Calculated properties

r2SCAN predicts that Pd6Au2Zn3Cd in I4mm has a cell volume per atom of 15 Å3/atom.

MACE-MPA-0 (machine-learned potential) gives InAl2NP2 in I-4m2 ([001] axis strained uniaxially by -4.5%) a cell volume per atom of 18 Å3/atom.

r2SCAN gives Hf2N2Se in P-3m1 a cell volume per atom of 15 Å3/atom.

r2SCAN+rVV10 gives PbClI in P3m1 a cell volume per atom of 36 Å3/atom.